Within r2SCAN+rVV10, a freestanding sheet of trigonal TiAsCl (P3m1) (1L) (remark: doubtful) is found to have a CBM depth below vacuum of 4.41 eV.